Computed values

* HfZrTi2O8 (P1): HSE03 (remark: doubtful: it includes the strain energy of another functional's geometry) ΔE_mix vs. P21 HfTiO4 and P21 ZrTiO4 0.388 meV atom⁻¹